When Bi substituting for Mg in AlB2-type MgB2 (space group P6/mmm) (1 in 8) is calculated with LDA, the N(E) within ~0.4 eV of EF is 0.214 states/eV per atom. We ran AM05 on PtAgCu3 (space group I4mm) and found that its N(E) within ~0.4 eV of EF is 0.416 states/eV per atom. We ran PBEsol on a neutral Ti-site vacancy (v_Ti) in monoclinic TiVWSi6 (space group P2, monoclinic) (36-atom cell) and found that its N(E) within ~0.4 eV of EF is 0.345 states/eV per atom. We ran PBEsol on a neutral Y vacancy in YTa2N4 (space group Cmcm) (42-atom cell) and found that its N(E) within ~0.4 eV of EF is 0.085 states/eV per atom. When rhombohedral tungsten diboride (WB2) (space group R-3m, rhombohedral) is calculated with r2SCAN+rVV10, the N(E) within ~0.4 eV of EF is 0.149 states/eV per atom. We ran PBEsol on a neutral Ba vacancy in LiBa2PtO6 (space group Fm-3m) (40-atom cell) and found that its N(E) within ~0.4 eV of EF is 0.750 states/eV per atom. When a neutral Hf-on-Mg antisite in MgHfPtZn (space group F-43m) (32-atom cell) is calculated with r2SCAN, the N(E) within ~0.4 eV of EF is 0.339 states/eV per atom. We ran PBEsol on neutral antisite As on the Cu sublattice (As_Cu) in hexagonal Sr2PdCuAs2 (space group P-6m2, hexagonal) (24-atom cell) (remark: doubtful) and found that its N(E) within ~0.4 eV of EF is 0.260 states/eV per atom. When a neutral Ti-site vacancy (V_Ti) in trigonal Ti6N (space group P-31m, trigonal) (28-atom cell) is calculated with SG4, the N(E) within ~0.4 eV of EF is 1.073 states/eV per atom. We ran r2SCAN+rVV10 on trigonal Ba3CaRh2O9 (space group P-3m1, trigonal) and found that its N(E) within ~0.4 eV of EF is 0.306 states/eV per atom, its spin polarization around the Fermi energy is -83.94 % and its maximum site-projected spin moment is 0.985 μ_B. When In substituting for Au (In_Au) (next to 6 Sb) in cubic Au4GeSb3 (space group Pm-3m, cubic) (1 in 16) is calculated with HSE06, the N(E) within ~0.4 eV of EF is 0.360 states/eV per atom. When Cr4TiSe8 (space group P-3m1) is calculated with r2SCAN, the N(E) within ~0.4 eV of EF is 0.309 states/eV per atom, the spin polarization around the Fermi energy is 56.44 % and the maximum site-projected spin moment is 3.104 μ_B. When a neutral Co-site vacancy (V_Co) (site 2 of 5) in tetragonal FeCo14Ge (space group P4/mmm, tetragonal) (32-atom cell) is calculated with PBEsol, the N(E) within ~0.4 eV of EF is 1.242 states/eV per atom, the spin polarization around the Fermi energy is -52.81 %, the net spin magnetisation per cell is 45.3 μ_B and the maximum site-projected spin moment is 2.454 μ_B. We ran BEEF-vdW on neutral antisite Zn on the Nb sublattice (Zn_Nb) (site 2 of 5) in tetragonal Nb14WZn (space group P4/mmm, tetragonal) (32-atom cell) and found that its N(E) within ~0.4 eV of EF is 1.032 states/eV per atom. We ran r2SCAN+SOC on orthorhombic Ba5TaN4F2 (space group Amm2, orthorhombic) and found that its N(E) within ~0.4 eV of EF is 0.196 states/eV per atom. When tetragonal CsF2 (space group I4/mmm, tetragonal) is calculated with HSE06, the N(E) within ~0.4 eV of EF is 0.425 states/eV per atom. When tetragonal HfPt5Al (space group P4/mmm, tetragonal) is calculated with OFR2, the N(E) within ~0.4 eV of EF is 0.352 states/eV per atom. When Sn substituting for Al (site 3 of 3) in NbIr4Al5 (space group P4/mmm) (1 in 20) is calculated with HSE06, the N(E) within ~0.4 eV of EF is 0.247 states/eV per atom. When monoclinic Pd8Sn3Pb (space group Pm, monoclinic) is calculated with PBEsol, the N(E) within ~0.4 eV of EF is 0.373 states/eV per atom and the energy relative to the composition-weighted average of Pd2Sn and Pd2Pb in their Pnma forms is 5.762 meV per atom. When neutral antisite Sn on the Hf sublattice (Sn_Hf) (site 2 of 3) in triclinic Hf5C3Sn2 (space group P-1, triclinic) (30-atom cell) is calculated with PBEsol, the N(E) within ~0.4 eV of EF is 0.302 states/eV per atom. When Nb substituting for Ti (site 3 of 3) in CrTi3TaC5 (space group R3m) (1 in 12) is calculated with r2SCAN, the N(E) within ~0.4 eV of EF is 0.280 states/eV per atom, the spin polarization around the Fermi energy is 34.88 %, the net spin magnetisation per cell is 9.442 μ_B and the maximum site-projected spin moment is 2.197 μ_B. When neutral antisite Pd on the Au sublattice (Pd_Au) in orthorhombic PdAu2Ag5 (space group Pbam, orthorhombic) (32-atom cell) is calculated with WC, the N(E) within ~0.4 eV of EF is 0.287 states/eV per atom. We ran LDA on cubic V4N (space group Pm-3m, cubic) and found that its N(E) within ~0.4 eV of EF is 1.186 states/eV per atom. We ran r2SCAN on neutral antisite Y on the La sublattice (Y_La) in cubic LaYAl2 (space group Fm-3m, cubic) (32-atom cell) and found that its N(E) within ~0.4 eV of EF is 0.413 states/eV per atom. We ran WC on FeBi2O6 (space group P42/mnm) and found that its N(E) within ~0.4 eV of EF is 0.382 states/eV per atom, its spin polarization around the Fermi energy is -5.14 % and its maximum site-projected spin moment is 1.939 μ_B. When a neutral C interstitial in BaCo2B2 (space group I4/mmm) (25-atom cell) is calculated with vdW-DF-cx, the N(E) within ~0.4 eV of EF is 0.469 states/eV per atom. When In substituting for Au (In_Au) (site 2 of 2) in monoclinic TaAu4 (space group C2/m, monoclinic) (1 in 24) is calculated with r2SCAN+SOC, the N(E) within ~0.4 eV of EF is 0.582 states/eV per atom. When a neutral Ru interstitial (Ru_i) in tetragonal SrCoRuGe2 (space group I-4m2, tetragonal) (25-atom cell) is calculated with PBEsol, the N(E) within ~0.4 eV of EF is 0.624 states/eV per atom. We ran HSE06 on Sn substituting for Zr (Sn_Zr) (site 1 of 2) in hexagonal Zr4C2TeSe (space group P-6m2, hexagonal) (1 in 16) and found that its N(E) within ~0.4 eV of EF is 0.231 states/eV per atom. We ran BLYP on a neutral interstitial O atom (O_i) in tetragonal Mg14GaSn (space group P4/mmm, tetragonal) (32-atom cell) and found that its N(E) within ~0.4 eV of EF is 0.397 states/eV per atom. We ran HSE12s on monoclinic Y6PAs5 (space group C2/m, monoclinic) and found that its N(E) within ~0.4 eV of EF is 0.062 states/eV per atom. We ran HSE06 on a neutral interstitial C atom (C_i) in monoclinic Y6Si2PTe3 (space group C2/m, monoclinic) (36-atom cell) and found that its N(E) within ~0.4 eV of EF is 0.167 states/eV per atom.